First-principles data

| Crystal | Space group | System | Theory | Remark | Result |
|---|---|---|---|---|---|
| Σ35 (513)[11-2] symmetric tilt grain boundary in bcc Ta | - | - | PBEsol + Landauer transport | the same calculation in r2SCAN missed its lab check; may depend on the cell's size | specific resistance 0.944 fΩ m²; mean electron reflection probability 62.6 %; Landauer conductance per area 0.6635 ×10¹⁵ S/m² |
| W5Si3 | I4/mcm | randomly placed Si vacancies, 6.2 per 100 lattice sites, or 17% of the Si sites | DFT (PBEsol) | - | typical distance from Si to the nearest Si 3.27 Å; typical distance from Si to the nearest W 2.50 Å; typical distance from W to the nearest W 2.69 Å |
| H3O⁺-mediated Ge–S bond hydrolysis in GeH2(OH)–SGeH3 (GeS2 cluster model) in aqueous solution | - | 3 further explicit waters, etchant at 1 mol/L, direct path with no adduct | ωB97M-V/C-PCM//B3LYP-D4 | this method missed its lab check; the change with temperature is unreliable; probably too high, as the hydronium must stay beside the bond | log10 of the Eyring rate per bond in s⁻¹ (80 °C, 1 mol/L of etchant) -3.9; log10 of the Eyring rate per bond in s⁻¹ (160 °C, 1 mol/L of etchant) -2.6 |
| bare Mo(110) slab | - | reaction SiH2(NEt2)2 → SiH(NEt2)2* + H* (SiH2(NEt2)2 = bis(diethylamino)silane) at a full inhibitor layer of butanethiol (bound by BuSH → C4H9S* + ½ H2; 5.9 per nm²), less one molecule per cell,, 1.54 nm² cell, gas at 10 Pa | transition-state theory on optB88-vdW//r2SCAN+rVV10 | not checked against measurements; from a constrained structure, not a true saddle; with estimated vibrations | log10 of the rate constant of the reaction from the adsorbed state in s⁻¹ (250 °C) -37.0 |
| vacuum-separated ZrO2 (100) slab containing 6 cation planes and constructed from the antipolar orthorhombic structure (space group Pbca) | - | indexed on a 10.1 × 5.3 × 5.1 Å cell, with 2 HF taken up on each face per 27 Å² cell | r2SCAN+rVV10 | not checked against measurements | effective coordination number in cation layer 1 (counted from the surface, mean of both faces) 6.6; effective coordination number in cation layer 2 (counted from the surface, mean of both faces) 6.8; effective coordination number in cation layer 3 (counted from the surface, mean of both faces) 6.8 |
| non-crystalline Si2N2O | - | one H2 molecule, at one cell's bottleneck, in a ring of 5 Si, 3 N and 2 O atoms, centred 1.5 Å from the nearest atom of the undisturbed glass, closest contact H to O 1.89 Å | r2SCAN+rVV10 | not checked against measurements; a learned potential made the glass | barrier to permeation (highest point of the easiest path through the glass, relative to the free gas) 1.93 eV; barrier to diffusion (highest point of the easiest path through the glass, relative to the lowest site) 2.00 eV; zero-point correction to the barrier to permeation 0.21 eV |
| amorphous Si3N4 with 4.3 NH2 and 4.3 NH per nm² | - | reaction N-H* + MoCl5 → N-MoCl4* + HCl at a full inhibitor layer of CF3C2H4SH (bound by CF3C2H4SH + NH2* → C3H4SF3* + NH3; 3.4 per nm²), less one molecule per cell,, 1.16 nm² cell, gas at 10 Pa | transition-state theory on HSE06-D3(BJ)//r2SCAN+rVV10 | not checked against measurements; from a constrained structure, not a true saddle; its edge-sharing tetrahedra may be unusually reactive; one patch of a glass that a learned potential made; the reference layer relaxed to a lower form; the slab has a lower form; with estimated vibrations | Arrhenius activation energy of the reaction from the adsorbed state (400 °C) 0.84 eV; log10 of the rate constant of the reaction from the adsorbed state in s⁻¹ (400 °C) 6.2; log10 of the reaction probability per collision (400 °C) -4.0 |
| a-InGaZnO (In:Ga:Zn = 5:1:3) | - | O atom (bonded to 3 In at 2.02 to 2.08 Å), defect-free, quenched sample 1 | LAK on r2SCAN geometries | such values missed their lab check; a learned potential made the glass | quadrupole coupling C_Q of ¹⁷O 4.54 MHz |